Calculations on the gas-phase ion-pair formation e⁻ + GeCl2(NMe2) → GeCl(NMe2)⁺ + Cl⁻ + e⁻ with ωB97M-V//ωB97X-D3(BJ) (remark: not checked against measurements) yield a thermochemical threshold at 0 K of 6.69 eV.
Calculations on Al-site Ir in α-Al₂O₃ (R-3c) (net spin 1 μB at charge -1 and 2 μB at charge -2) with DD-r2SCAN (remark: one charge is never the lowest (negative U); the spin is unsure) yield a total mass-weighted distortion ΔQ (-1/-2) of 2.98 amu^½ Å and a largest atomic displacement between the -1 and -2 charge states of 0.17 Å.
With transition-state theory on RPBE with r2SCAN+rVV10's prefactor, we obtain for a single Ir adatom on Ta(110) under 3% of biaxial compression (remark: not checked against measurements) a jump rate per path along the easiest diffusion direction at 25 °C of 0.83 s⁻¹, a jump rate per path along the easiest diffusion direction at 100 °C of 230 s⁻¹, a jump rate per path along the easiest diffusion direction at 250 °C of 150000 s⁻¹ and a jump rate per path along the easiest diffusion direction at 400 °C of 5.2e+06 s⁻¹.
With scalar-relativistic r2SCAN, we obtain for an isolated neutral Be–Pb atom pair (lowest electronic state found, relative to the separate atoms) (remark: not checked against measurements; lacks spin-orbit coupling, which matters here) an interatomic potential energy U(r) at r = 0.8 Å of 125.5 eV, an interatomic potential energy U(r) at r = 0.9 Å of 79.79 eV, an interatomic potential energy U(r) at r = 1 Å of 52.00 eV, an interatomic potential energy U(r) at r = 1.1 Å of 34.57 eV, an interatomic potential energy U(r) at r = 1.2 Å of 23.28 eV and an interatomic potential energy U(r) at r = 1.3 Å of 15.75 eV.
Calculations on an O atom (neighbours Ga at 1.86 Å (which has 4 O), Zn at 1.95 Å (4 O), In at 2.09 Å (4 O)) in amorphous InGaZnO₄ generated with a cooling rate of 270 K/ps (defect-free, quenched sample 2) with r2SCAN ΔSCF (remark: not checked against measurements; a learned potential made the glass) yield an O 1s core-level binding energy shift relative to the O average in the defect-free film of 0.56 eV.
With DFT-PBEsol, we obtain for TaPd (P4/nmm) (r2SCAN structure) a ρ₀λ product along a (constant mean free path approximation) of 9.83 ×10⁻¹⁶ Ω m², a ρ₀λ product along c (constant mean free path approximation) of 18.8 ×10⁻¹⁶ Ω m² and a ρ0λ from the directionally averaged conductivity in the constant-mean-free-path approximation of 11.7 ×10⁻¹⁶ Ω m².
With DFT (r2SCAN), we obtain for monoclinic (P21/c) ZrO2 with Y on 3.12% of the cation sites and V on 3.12% of the cation sites (stress-free, one quasi-random Zr30YVO64 cell) (remark: not checked against measurements) a min(apc, bpc, cpc) of 5.159 Å, an intermediate pseudocubic lattice parameter of 5.204 Å and a longest pseudocubic lattice constant of 5.362 Å.
Calculations on gaseous GaMe3(C2H4) (name: (ethylene)trimethylgallium) with binary-encounter-Bethe (BEB) theory on Hartree-Fock orbitals with an ωB97M-V threshold (remark: not checked against measurements) yield a 70 eV total electron ionisation (EI) cross-section of 17.6 Å², a 100 eV total electron ionisation (EI) cross-section of 17.1 Å², a 200 eV total electron ionisation (EI) cross-section of 13.5 Å², a 500 eV total electron ionisation (EI) cross-section of 8.06 Å² and a 1000 eV total electron ionisation (EI) cross-section of 4.95 Å².
With rev-vdW-DF2, we obtain for CH₃ on Co/Si-terminated CoSi(100) with 7.7 preadsorbed O atoms/nm² (1.17 nm² cell) (remark: the surface itself rearranges; the layer rearranges into a lower form than its reference; the layer has a lower arrangement that the search missed) a net charge of the adsorbed species by Bader analysis of -0.58 e, a ΔΦ_ads of -0.27 eV and a highest harmonic vibrational frequency of the adsorbate of 3053 cm^-1.
Calculations on a shorted capacitor of tetragonal (P4mm) BaTiO3 (001) between Pt(001) electrodes (17 cation planes thick, ending in TiO2, at -2% biaxial strain, fcc Pt strained to fit the film, abrupt single-domain model) with PBEsol with a finer k-mesh on r2SCAN+rVV10 geometries (remark: the same calculation in HSE06 missed its lab check; sensitive to the k-mesh; carriers spilled into the film in r2SCAN+rVV10, so barriers and fields reflect a pinned band edge, not the interface) yield an electron SBH at the interface on the tail side of the polarization vector of 0.42 eV, an n-type Schottky barrier with polarisation pointing towards the interface of -0.15 eV, an EF − EV at the interface that the polarisation points away from of 1.44 eV and an EF − EV at the interface that the polarisation points towards of 2.01 eV.
With harmonic transition-state theory on rev-vdW-DF2, we obtain for the dissociation of SiH₄* into SiH₃* and H* on Si-terminated hexagonal MoSi₂(10-11) (remark: this method missed its lab check on barriers; the saddle is mainly another motion than the bond's breaking) a log10 k_fwd (s⁻¹) at 200 °C of 8.9, a log10 k_fwd (s⁻¹) at 300 °C of 9.3, a log10 k_fwd (s⁻¹) at 400 °C of 9.7, a log10(k_rev/s⁻¹) at 300 °C, per site at unit coverages of 2.6 and a log10 of the reactive sticking coefficient at 300 °C of -2.3.
With LAK on r2SCAN geometries, we obtain for an O atom (bonded to 2 In, 1 Ga and 2 Zn; 3.29 Å from the defect) at an O vacancy holding one H (charge -1; as H on metal; the missing O was bonded to 2 Ga and 1 Zn; nearest metals In at 1.8 Å, Zn at 2.1 Å, Ga at 2.7 Å, In at 3.0 Å and Ga at 3.1 Å) in amorphous mixed oxide of indium, gallium and zinc in the atomic proportions 1:1:2 (remark: such values missed their lab check; a learned potential made the glass; it may ionize in a larger cell; metals trap two of the electrons, and in HSE06 such forms are almost never as stable as charge +1) a ¹⁷O QCC (C_Q) of -1.36 MHz.